First-principles data

Q: What does r²SCAN ΔSCF give for Te on P's site next to a vacancy of P in zinc-blende GaP [F-43m] (charge +2, atom: Te with 4 Ga at 2.63 to 2.82 Å, part of the defect) (remark: such values missed their lab check, which had only other elements; one k-point can split like atoms by about 0.3 eV)?
A: The Te 3d core-level shift with respect to Te_P in the +1 charge state is 0.12 eV, the initial-state component of the Te 3d XPS chemical shift, referenced to tellurium substituting for phosphorus in the +1 charge state is 0.21 eV and the final-state contribution to the Te 3d core-level shift relative to Te on the P site in charge state +1 is -0.09 eV.